Computed values

According to r2SCAN meta-GGA, K2ZnCr2O8·2H2O (space group C2/c, No. 15) has a distance to the next valence band of 0.00 eV.

At the r2SCAN+rVV10 level, Rb2HgCdBr6 (space group C2/m) shows a distance to the next valence band of 0.15 eV.

At the r2SCAN+rVV10 level, C12H17IO3 (space group P21) shows a distance to the next valence band of 0.00 eV.

According to r2SCAN+rVV10, NdY2In3Se6 (space group C2/m, No. 12) has a distance to the next valence band of 1.58 eV.

According to r2SCAN+rVV10, CsMoO2Cl3 (space group Imma, No. 74) has a distance to the next valence band of 0.29 eV.

At the r2SCAN meta-GGA level, γ-Zn3(PO4)2 (space group P21/c) shows a distance to the next valence band of 0.11 eV.

According to r2SCAN meta-GGA, CsRb(ClO3)2 (space group C2/c, No. 15) has a distance to the next valence band of 0.00 eV.

At the r2SCAN meta-GGA level, CaYF5 (space group C2/c) shows a distance to the next valence band of 0.16 eV.

At the r2SCAN meta-GGA level, AcAg(SeO3)2 (space group R-3) shows a distance to the next valence band of 0.00 eV.

According to r2SCAN meta-GGA, Na2ZnTiO4 (space group I-4, No. 82) has a distance to the next valence band of 0.10 eV.

According to r2SCAN meta-GGA, Cs2Na3H5 (space group C2/m, No. 12) has a distance to the next valence band of 0.18 eV.

According to r2SCAN+rVV10, C4H9FNO3P (space group P212121, No. 19) has a distance to the next valence band of 0.00 eV.